Simulation summary

Within HSE06, an Au interstitial defect in sapphire (Al2O3) (charge 0, spin 1/2, about C1 symmetry, nucleus: O with 3 Al at 1.82 to 1.99 Å and 1 Au at 2.13 Å, 2.13 Å from the atom with the most spin) (remark: this charge is never the stable one) is found to have a net p spin on the atom (in its PAW sphere) of 0.110 electrons.

Within HSE06, Ir on Hf's site in monoclinic HfO2 in P21/c (charge +2, spin 3/2, about C1 symmetry, nucleus: O with 1 Ir at 1.99 Å and 3 Hf at 2.21 to 2.40 Å, 1.99 Å from the atom with the most spin) (remark: the ground state is unsure) is found to have a net p spin on the atom (in its PAW sphere) of 0.098 electrons.